Computed values

Task: estimate the BEEF-vdW on rescaled rev-vdW-DF2 geometries result for the Cu_Ni defect 0.5 Å beneath the Ni/Si-terminated (111) surface of NiSi (axes b < a < c) (remark: the same calculation in rev-vdW-DF2 missed its lab check on pure metals).
Answer: substitution energy (Cu taken from solid Cu, Ni returned to ferromagnetic solid Ni) 0.72 eV and segregation energy (from the like site 4.0 Å deep, negative if this site is favored) -0.55 eV

Q: What does rev-vdW-DF2 give for the reaction COH* → OH* + C* on Sc/Si-terminated ScSi(010) (axes c < a < b) (remark: not checked against measurements; the program warned about an electronic state)?
A: The reaction energy (each species adsorbed separately) is -1.70 eV.

Q: What does LAK on r²SCAN geometries give for an O atom (bonded to 1 Ga and 3 Zn; 2.94 Å from the defect) at an O vacancy holding one H (charge -1; as H on metal; the missing O was bonded to 1 In and 2 Zn; nearest metals Zn at 1.6 Å, Zn at 1.9 Å, In at 2.0 Å, Zn at 3.0 Å and Zn at 3.1 Å) in a-InGaZnO (In:Ga:Zn = 1:1:2) (remark: such values missed their lab check; a learned potential made the glass; it may ionize in a larger cell; metals trap two of the electrons, and in HSE06 such forms are almost never as stable as charge +1)?
A: The quadrupole coupling C_Q of ¹⁷O is -1.07 MHz.

Task: estimate the ωB97M-V//ωB97X-D3(BJ) result for dissociative electron capture by In(OSiH3) in the gas phase to form In⁻ and SiH3O (remark: not checked against measurements; an atom's spin-orbit lowering may be too small).
Answer: thermochemical threshold energy at 0 K 4.14 eV

Task: estimate the r²SCAN+rVV10 result for the reaction aniline → NHPh* + H* (by N-H scission) on native copper oxide modeled as Cu2O(100) with 5.6 bridging OH nm⁻² (1.43 nm² cell) (remark: this method missed its lab check on barriers).
Answer: activation barrier (from the adsorbed state) 0.70 eV and transition-state energy (relative to the separated reactants) -0.21 eV

Task: estimate the r²SCAN+rVV10 result for the ligand transfer F* + Si(CH3)4 → CH3* + SiF(CH3)3, which hands CH3 to a top Zr atom (originally bonded to 5 F and 3 O) on fluorinated m-ZrO2(-111), F areal density 18.0 × 10¹⁴ cm⁻² (1.33 nm² cell) (remark: other bonds change too; the starting site has a lower form; the surface is metastable, as it has a lower form).
Answer: C-Zr distance at the transition state (a bond that the reaction forms) 2.28 Å, Si-F distance at the transition state (a bond that the reaction forms) 2.35 Å, Si-C distance at the transition state (a bond that the reaction breaks) 2.82 Å and lower bound on the transition state's imaginary frequency 132 cm-1

Q: What does r²SCAN-D4//ωB97X-D3(BJ) give for the process CoI2(g) + e⁻ → CoI(g) + I⁺(g) + 2e⁻ (remark: not checked against measurements; includes a large, rough spin-orbit shift)?
A: The thermochemical threshold energy at 0 K is 13.49 eV.

Q: What does binary-encounter-Bethe (BEB) theory on Hartree-Fock orbitals with an ωB97M-V threshold give for gaseous ZrCl2Br2 (name: dibromodichlorozirconium) (remark: not checked against measurements; Hartree-Fock's electronic state may differ from DFT's)?
A: The total electron-impact ionization cross section at 12 eV is 0.135 Å², the total electron-impact ionization cross section at 15 eV is 2.04 Å², the total electron-impact ionization cross section at 20 eV is 6.60 Å², the total electron-impact ionization cross section at 30 eV is 12.0 Å², the total electron-impact ionization cross section at 50 eV is 16.1 Å² and the total electron-impact ionization cross section at 70 eV is 16.7 Å².

Task: estimate the r2SCAN result for Mg and Ta co-doped wurtzite AlN (25% and 12.5% of cation sites, respectively) ((0001) film at +3% biaxial strain, one quasi-random Al30Mg12Ta6N48 cell, single domain) (remark: not checked against measurements).
Answer: elastic constant C11 272 GPa, elastic constant C12 101 GPa, elastic constant C13 111 GPa, elastic constant C33 139 GPa and elastic constant C44 111 GPa

Q: What does r²SCAN-D4/SMD//B3LYP-D4 give for the neutral hydrolysis of the Si–H bond of SiGe in aqueous media (cluster model: Si(GeH3)2F–H) (3 further explicit waters, in pure water, associative path) (remark: this method missed its lab check; in ωB97M-V/SMD it lies below a neighboring minimum, so is no barrier from that side)?
A: The Gibbs energy of the first transition state relative to the separated reactants (Si-O forms and 2 H transfers, 25 °C) is 52.6 kJ/mol.

Q: What does r²SCAN+rVV10 give for the band of the O-H stretch of OH bonded to two Al (the lower in wavenumber of 2 such; 2 modes per cell) at the reacting site before the step O-H* + HfCl4 → O-HfCl3* + HCl on OH-terminated α-Al2O3(0001) with 15.3 bridging OH nm⁻² (1.4 nm² cell)?
A: The mean length of the stretching bonds is 0.961 Å and the Cartesian force constant between the bond's two atoms (along the bond) is 49.2 eV/Å².

Task: estimate the ωB97M-V/SMD//B3LYP-D4 with no outer waters result for aqueous [Nb(C4H4O6)(OH)3(H2O)] (distorted octahedral, singlet, ligand bound by 1 alcohol O and 1 carboxyl O, protonated at alcohol O and carboxyl O; ligand, in any protonation state: L-tartrate).
Answer: intrinsic atomic orbital charge on Nb 1.90 e, intrinsic atomic orbital charge on the L-tartrate ligand -0.98 e, mean intrinsic atomic orbital charge per hydroxide ligand -0.34 e, intrinsic atomic orbital charge on the water ligand 0.10 e and intrinsic atomic orbital charge on the most positive H 0.436 e

Task: estimate the r²SCAN + transition-state theory result for interstitial H in amorphous In-Ga-O with an In/Ga atomic ratio of 1/5 (180-atom sample no. 3) (remark: a learned potential made the glass; not checked against measurements).
Answer: ratio of the proton's diffusivity to the deuteron's (at 100 °C) 1.9, ratio of the proton's diffusivity to the deuteron's (at 200 °C) 1.6, ratio of the proton's diffusivity to the deuteron's (at 300 °C) 1.5 and ratio of the proton's diffusivity to the deuteron's (at 400 °C) 1.4

Q: What does DD-RSH-CAM give for Pd on Si's site in zinc-blende GeSi (F-43m)?
A: The zero phonon line (hole capture at charge -1) is 0.76 eV.

Q: What does LDA give for wurtzite AlN with Y on 8.33% of the cation sites, with the dopants filling adjacent basal planes in turn (stress-free, Al44Y4N48 cell) (remark: not checked against measurements)?
A: The lattice constant a is 3.142 Å and the lattice constant c is 5.017 Å.

Q: What does r2SCAN give for a Ga atom (bonded to 5 O; 3.44 Å from the defect) at an O vacancy (charge +2; the missing O was bonded to 3 In and 1 Zn; nearest metals Zn at 2.1 Å, In at 2.2 Å, In at 2.3 Å, In at 2.3 Å and Ga at 3.4 Å) in a-InGaZnO (In:Ga:Zn = 10:1:1) (remark: such values missed their lab check; a learned potential made the glass)?
A: The quadrupole coupling C_Q of ⁷¹Ga is -6.0 MHz and the field-gradient asymmetry η is 0.57.

Task: estimate the r²SCAN+rVV10 result for GaEt3 adsorbed on α-cristobalite SiO2(101) with 2.4 OSiMe3 and 2.4 OH per nm² (coverage 0.61 per nm², intact) (remark: distant slab atoms move, so it may depend on the cell's size; one of several forms of this termination).
Answer: deformation energy of the surface 0.09 eV, deformation energy of the adsorbate 0.09 eV, interaction energy of the deformed adsorbate and surface -0.85 eV and nonlocal dispersion term of the adsorption energy -0.56 eV

Q: What does PBE0-D3(BJ) give for the gas-phase reaction AlH2(MeCp) → AlH + MeCpH (MeCpH: 1-methylcyclopentadiene) (remark: not checked against measurements)?
A: The reaction enthalpy at 298 K is 214.8 kJ/mol and the reaction entropy at 298 K and 1 bar is 144 J/(mol K).

Task: estimate the r2SCAN result for an O atom (bonded to 1 In and 3 Zn; 3.40 Å from the defect) at interstitial H (charge +1; as a hydroxyl; nearest metals Ga at 2.5 Å, Ga at 2.5 Å, In at 2.6 Å, Ga at 2.9 Å and Ga at 3.3 Å) in a-InGaZnO (In:Ga:Zn = 1:2:1) (remark: not checked against measurements; a learned potential made the glass; without the cell's charged background, about 0.2 eV higher per unit of positive charge; with the core hole its sign may differ).
Answer: initial-state O 1s binding-energy shift (relative to its element's mean in the defect-free film) -0.21 eV and initial-state O 1s binding-energy shift (relative to the same atom without the defect) 0.39 eV

Task: estimate the rev-vdW-DF2 result for Al/Ir-terminated IrAl(110) with adsorbed CH2CCH.
Answer: shortest bond from adsorbate C to surface Ir 2.07 Å, shortest bond from adsorbate C to surface Al 2.29 Å, longest C-H bond length within the adsorbate 1.10 Å and longest C-C bond length within the adsorbate 1.43 Å

Task: estimate the scalar-relativistic r²SCAN result for a pair of neutral Zn and Tc atoms in vacuum (lowest electronic state found, the interaction energy over the bare nuclei's repulsion) (remark: not checked against measurements).
Answer: screening function (0.3 Å apart) 0.132, screening function (0.35 Å apart) 0.104, screening function (0.4 Å apart) 0.0822, screening function (0.45 Å apart) 0.0662, screening function (0.5 Å apart) 0.0541 and screening function (0.6 Å apart) 0.0343

Task: estimate the RPBE on r²SCAN geometries result for substitutional molybdenum on an titanium site in a-Ti38B25N37 (mean over sites) (remark: not checked against measurements; a learned potential made the glass; the electronic state varies in some hops; sites were chosen for an easy hop of the host's atom).
Answer: barrier to hop into a neighbouring Ti vacancy 1.72 eV and activation energy of the vacancy hop relative to Ti's own (barrier difference less binding) 0.75 eV

Q: What does ωB97M-V//ωB97X-D3(BJ) give for the gas-phase ion-pair formation e⁻ + Re(O)H → ReH⁺ + O⁻ + e⁻ (remark: not checked against measurements; includes a large, rough spin-orbit shift; a ground state's spin is unsure)?
A: The thermochemical threshold energy at 0 K is 12.34 eV.

Q: What does HSE06 on r²SCAN+rVV10 geometries give for polar orthorhombic (Pca21) Hf0.5Zr0.5O2 with Si on 6.25% of the cation sites ((001) film at -2% biaxial strain, one quasi-random Hf15Zr15Si2O64 cell, uniform polarization reversal with oxygen crossing the cation planes, through Pbcm) (remark: not checked against measurements)?
A: The switching barrier is 182.1 meV per formula unit.